First-principles data

Compound, Space group, Case, Theory, Remark, Result
ordered Ta0.5Nb0.5As0.5P0.5, "P3m1, trigonal", "[11-20], [0001] shear strain component = +3.6%", PBE, doubtful, mean Fermi velocity ⟨v_F⟩ 2.881 10⁵ m/s
CoSe, P63/mmc, +1% uniaxial strain along [0001], PBE+rVV10L, doubtful, mean Fermi velocity ⟨v_F⟩ 3.132 10⁵ m/s
C2CrTa, "P4/mmm, tetragonal", -, PBE, -, mean Fermi velocity ⟨v_F⟩ 3.354 10⁵ m/s; spin polarisation in the vicinity of the Fermi level 44.47 %; G_H 181.4 GPa; VRH-averaged elastic modulus E 444.2 GPa; C11 531.8 GPa; C12 177.7 GPa
B2 CoFe, "Pm-3m, cubic", at 7.5 GPa, PBE+D2, doubtful, mean Fermi velocity ⟨v_F⟩ 3.539 10⁵ m/s
FeMnTiV, "P4mm, tetragonal", -, RPBE, -, mean Fermi velocity ⟨v_F⟩ 3.367 10⁵ m/s
Ga3Y, "Pm-3m, cubic", at the lattice parameters of YAl3, r2SCAN, doubtful, mean Fermi velocity ⟨v_F⟩ 6.958 10⁵ m/s
AsIn2N, "P3m1, trigonal", -, vdW-DF, doubtful, mean Fermi velocity ⟨v_F⟩ 3.180 10⁵ m/s
N2PbV, "R-3m, rhombohedral", at 4 GPa, RPBE, -, mean Fermi velocity ⟨v_F⟩ 4.431 10⁵ m/s